Computed values

crystal  symmetry  system  method  remark  rigid ΔW<sub>sep</sub> per Cr atom (doped minus pure crystal) [eV]  critical stress σ<sub>c</sub> for rigid cleavage, estimated at the r²SCAN peak-stress opening [GPa]  peak traction change Δσ<sub>max</sub>/σ<sub>max</sub>,0 relative to the pure crystal (estimated at the r²SCAN peak opening) [%]
tantalum(III) nitride  P-6m2, #187  cleavage fracture on a (10-10) plane decorated with Cr_Ta substitutional defects, WC-type, Cr at 2.95 atoms/nm² (1 per 4 primitive cells of the plane), neutral cell, cleavage between planes 1.70 Å apart, N outermost on one fracture face and Ta on the other  RPBE on rescaled r²SCAN geometries  not checked against measurements; may be of another magnetic state  -1.83  44.6  -19.4